Simulation summary

formula & symmetry & method & remark & energy relative to the composition-weighted average of Tl₂ZnI₄ and Tl₂ZnCl₄ in their P21 forms [meV per atom] \\
\hline
Tl2ZnICl3 & P21 & PBE0 & doubtful: it includes the strain energy of another functional's geometry & 11.66 \\